DFT results

[r2SCAN] zinc-blende GaAs (space group F-43m), B on As's site, charge -2, atom: As with 4 Ga at 2.45 to 2.53 Å, 3.9 Å from the defect: net Bader charge on As in the ground state = -0.68 e, Bader charge difference Δq of As (defective minus pristine crystal) = -0.01 e